Computed values

Task: estimate the r²SCAN result for Zr6GaN (R-3) (on the lattice of Ti6GaN).
Answer: density of states within about 0.2 eV of the Fermi level 0.733 states/eV per atom

Task: estimate the MACE-MPA-0 (machine-learned potential) result for Al6Ge5 (R-3c).
Answer: shear modulus (Hill average) 22.32 GPa, Young's modulus (Hill average) 60.66 GPa, elastic constant C11 103.0 GPa, elastic constant C12 51.08 GPa, elastic constant C13 56.59 GPa and elastic constant C33 111.3 GPa